crystal  system  theory  remark  result
otherwise clean InSb(110)  reaction C2H5* + H* → C2H6(g) (recombinative desorption) at two bonded surface atoms (In-C2H5 and Sb-H), 1.80 nm² cell  RPBE//r²SCAN+rVV10  not checked against measurements  reaction energy (to the separated products) -1.17 eV; reaction energy (to the adsorbed products, before desorption) -1.02 eV; desorption energy of the gaseous product -0.15 eV
Ge substituting for Ru in amorphous Ru37Ta37N26  mean value over the sites sampled  PBEsol on r²SCAN geometries  not checked against measurements; a learned potential made the glass; some hops differ from the host atom's; only 1 site gave a value; sites were chosen for an easy hop of the host's atom  binding energy to a neighbouring Ru vacancy (positive if they attract) -0.13 eV